First-principles data

formula & space group & theory & remark & energy relative to the composition-weighted average of MgCdSSe and MgCdSTe in their P4/mmm forms [meV per atom] \\
\hline
tetragonal Mg$_2$Cd$_2$S$_2$TeSe & P4/mmm & PBEsol & - & 17.10 \\
Mg4Cd4S4TeSe3 & I4/mmm & r2SCAN & doubtful: the cell and its end members may not have kept one structure & 7.605 \\